Simulation summary

compound & symmetry & system & theory & remark & result \\
\hline
wurtzite AlN & P6$_3$mc & Mg on the Al site & r2SCAN & - & number of singly occupied orbitals in the 0 charge state 1; number of singly occupied orbitals in the -1 charge state 0.0 \\
Zr at the Σ9 (221)[1-10] symmetric tilt grain boundary in bcc Mo & - & one solute atom per 0.89 nm² & RPBE & only its sign in r2SCAN was checked against measurements & Rice-Wang strengthening energy per solute atom (positive = strengthening, negative = embrittling), solute left at its as-cleaved site 0.36 eV \\
SiH4 adsorbed on bare Si(100), with buckled dimers (p(2×2)) & - & coverage 0.85 per nm², reacted: split into SiH3 (on Si) and H (on Si), 1 Si-H bond opened & rev-vdW-DF2//r²SCAN+rVV10 & the same calculation in r2SCAN+rVV10 missed its lab check; other products may be lower & energy of reactive adsorption from the gas phase, negative for exothermic adsorption -1.77 eV \\
amorphous InGaZnO4 (cooled at 270 K/ps) & - & O atom (bonded to 1 In and 2 Zn; to 1 In, 1 Ga and 2 Zn without the defect; 3.06 Å from the defect) at an O vacancy (charge +2; the missing O was bonded to 1 In, 1 Ga and 1 Zn; nearest metals In at 2.6 Å, Zn at 2.7 Å, Zn at 2.8 Å, Ga at 2.9 Å and In at 3.1 Å) & r2SCAN & such values missed their lab check; a learned potential made the glass; includes a lasting rearrangement of the glass & ¹⁷O quadrupolar coupling constant C_Q 4.23 MHz; asymmetry parameter η of the electric field gradient tensor 0.72 \\